Simulation summary

LiSiC2 (space group I41/a) by r2SCAN -> volume 16.7 Å³ per atom
rhombohedral BaLa2Ga4Ge4As4O2 (space group R-3m), temperature: 300 by Boltzmann equation in PET-MAD, on a structure that the potential relaxed and DFT didn't -> mean lattice thermal conductivity at 300 K by the Boltzmann equation in a learned potential 7.42 W/(m K), lattice thermal conductivity in its best direction at 300 K by the Boltzmann equation in a learned potential 8.84 W/(m K), lattice thermal conductivity in its worst direction at 300 K by the Boltzmann equation in a learned potential 4.59 W/(m K), ratio of the best direction's lattice thermal conductivity to the worst's at 300 K by the Boltzmann equation in a learned potential 1.92, mean lattice thermal conductivity with one isotope of each element at 300 K by the Boltzmann equation in a learned potential 7.55 W/(m K), mean width of the phonons, as a share of their frequency, at 300 K by the Boltzmann equation in a learned potential 1.06 %
Zr3CdO (space group Cmcm), (021) surface by r2SCAN -> work function 4.08 eV
monoclinic Sc(C2H3O3N2)(OH)F (space group P21), start: r²SCAN by G0W0@r²SCAN -> least direct gap by G0W0 from r2SCAN 8.10 eV, excess of the least direct gap over the band gap by G0W0 from r2SCAN 0.00 eV
hexagonal Re2Os (space group P63/mmc) by optB86b-vdW -> energy of formation -0.06 eV per atom
mitrofanovite Pt3Te4 (space group R-3m) by r²SCAN+D4 -> energy of formation -0.41 eV per atom
orthorhombic NaNiF5 (space group P212121), wavelength: 193 by HSE06 -> refractive index at 193 nm on HSE06's bands 1.91, birefringence at 193 nm on HSE06's bands 0.339
monoclinic CsSbH (space group C2/m) by HSE06 -> calculated least direct gap 1.60 eV, calculated band gap with spin-orbit coupling 1.23 eV
α-Ta5Si3 (space group I4/mcm), spin-orbit: if heavy by Ziman's formula (on r²SCAN's electron-phonon coupling, with PBEsol's spin-orbit correction) -> rise of the phonon-limited resistivity with temperature at 300 K in r2SCAN, with any correction for spin-orbit coupling 0.373 % per K
trigonal AgScP2S6 (space group P-31c) by an independent-particle absorption spectrum (r²SCAN+rVV10, shifted to HSE06's gap) -> long-wave birefringence by independent particles 0.270, spread of the onset of absorption between polarisations 0.01 eV, long-wave refractive index by independent particles 2.49, electronic permittivity by independent particles 6.21, calculated height of the onset of absorption above the band gap 0.04 eV
monoclinic Gd2Bi2Ti3O12 (space group Pc) by r²SCAN+U -> density 7.44 g/cm³, energy above competing phases -12 meV/atom
monoclinic TaVMnCo2NiSb3 (space group Cm) by r2SCAN -> largest atomic moment 4.05 μB, magnetisation 0.46 T, size of the spin polarisation at Fermi level 100 %, lead of parallel spins over the best other order 32 meV per magnetic atom
orthorhombic BeScAlTiO6 (space group Pna21) by r2SCAN -> volume 9.7 Å³ per atom
tetragonal ordered Ge0.75Si0.25S2 (space group P-4) by HSE06 with spin-orbit coupling where it matters, averaged at 300 K, over all directions -> mean hole mass in HSE06 1.32 mₑ
Au5ZnSi (space group P4/mmm) by r2SCAN -> shear modulus 30 GPa, Young's modulus 84 GPa
cubic Rh2Te (space group Fm-3m) by r2SCAN -> energy of formation -0.22 eV per atom